DFT results

r²SCAN+U gives monoclinic V$_{2}$P$_{2}$O$_{7}$ (C2/m) a pressure derivative of the band gap of 1.4 meV/GPa, a theoretical dE_g/d ln V of -0.19 eV, a theoretical volume deformation potential of the minimum direct band gap of -0.22 eV, a volume scaling exponent of the magnetic moment of 0.09 and an incompressibility K of 133 GPa.

r2SCAN predicts that Na2ZnGeO4 (Pc) has a pressure derivative of the band gap of 39.1 meV/GPa, a theoretical dE_g/d ln V of -2.96 eV, a theoretical volume deformation potential of the minimum direct band gap of -2.36 eV and an incompressibility K of 75.8 GPa.